Simulation summary

formula, system, method, remark, luminescence band width at 0 K for capture of an electron by the defect with charge +2 [eV]
monoclinic hafnia, "Sn–vacancy complex (Sn_Hf–V_O), 3-fold Hf-coordinated O site, mean distance 2.08 Å, total magnetic moment 0 μB for q = +2 and 1 μB for q = +1, metastable configuration for q = +2", r²SCAN, one charge is never the lowest (negative U); such values missed their lab check, 0.51